Computed values

La2RuIr3Si4 in P-4m2, tetragonal was studied in r2SCAN, where its Ru NQCC (absolute value) equals 16.3 MHz and its max. NQR freq. (Ru) equals 4.89 MHz.
Within r2SCAN, Na3Y(CO3)3 in Ama2 is found to have an rms displacement of C along the a axis at 298 K of 0.092 Å, an rms displacement of C along the b axis at 298 K of 0.091 Å, a root-mean-square displacement of carbon along the c axis at 298 K of 0.092 Å, an rms displacement of O along the a axis at 298 K of 0.117 Å, an rms displacement of O along the b axis at 298 K of 0.105 Å and a root-mean-square displacement of oxygen along the c axis at 298 K of 0.120 Å.
Ca2AuBi in P4/mmm, tetragonal was studied in r2SCAN+rVV10, where its gold electric field gradient (V_zz) equals 17.1 ×10²¹ V/m² and its asymmetry parameter of the electric field gradient at Au equals 0.00.
Within r2SCAN with spin–orbit coupling, p-type carriers in skippenite (Bi2TeSe2) in R-3m, rhombohedral (remark: The undoped crystal's own electrons and holes change the coefficient by 10 μV/K or more up to 10¹⁹ per cm³ at 300 K, up to 10²⁰ at 600 K and up to 10²⁰ at 900 K, and the second set's often at heavier doping and lower temperature too. Those values, of which some even have their sign reversed, hang on the gap, and on giving electrons and holes the same relaxation time. r2SCAN usually makes a gap too narrow. HSE06 gives these bands a gap of 0.19 eV) is found to have a Seebeck coefficient (1e+18 cm⁻³ doping, 900 K) of -16 uV/K and a Seebeck coefficient (1e+19 cm⁻³ doping, 900 K) of 19 uV/K.